The band of the antisymmetric C-H stretch of CH2 bonded to C and Mo (mixed with the antisymmetric C-H stretch of CH3 bonded to C; one mode per cell) at the reacting site after the step O-MoCl4* + AlEt3 → O-MoEtCl3* + AlEt2Cl (earlier: MoCl5 binds at O-H and loses Cl as HCl) on SiO$_{2}$(101) (α-cristobalite, 4.9 single silanols/nm²) (1.6 nm² supercell) was studied in r2SCAN+rVV10 (remark: the product may have lower forms), where its average length of the stretching bonds equals 1.091 angstrom, its Cartesian interatomic force constant along the bond equals 30.6 eV/Å² and its share of the assigned vibration in the band equals 80 %.